Calculated properties

Crystal, Space group, System, Functional, Remark, Electron work function [eV]
Fe4Co, P-3m1, "(10-11) surface, 8.4 Å film", GGA-PBEsol, doubtful, 4.6
Ti4WCo3, P4/mmm, "(110) surface, 4.3 Å film", HSE, -, 4.1